With DFT-PBEsol, we obtain for monoclinic Cu5Ir (C2/m, No. 12) a cell parameter a of 13.22 Å, a lattice parameter b of 2.588 Å, a c-axis lattice parameter of 4.414 Å, a ρ of 11.84 g/cm3, an average nearest-neighbor distance of 2.518 Å and a β angle of the conventional unit cell of 108.7 deg.
With DFT-PBEsol, we obtain for Cl substituting for N (site 2 of 2) in Hf2TiN3 (C2/m) (1 in 15) a cell parameter a of 5.463 Å, a lattice parameter b of 9.423 Å, a c-axis lattice parameter of 3.179 Å, an average distance from the dopant site to its 6 nearest neighbors of 2.446 Å and a change in cell volume per atom of 3.110 %.